DFT results

With r2SCAN, we obtain for Cs2NaLaSb2 (Ibam, no. 72) a net spin moment of 0.00 μB/atom.